Simulation summary

Task: estimate the PET-MAD-S 1.6 (machine-learned potential) result for the (100) surface of YTaGa6 (space group I4mm) (8.0 Å thin film) (remark: doubtful: the cells may differ in a second way, such as a distortion that only some of them made, so their differences needn't come from the stated change).
Answer: surface energy γ 1.21 J/m²